Computed values

Q: What does DFT-HSE06 give for Cu3Er2RbSe5 (Cmcm) (remark: 4f levels left out)?
A: The calculated minimum direct band gap is 2.19 eV and the calculated energy gap including spin-orbit interaction is 1.93 eV.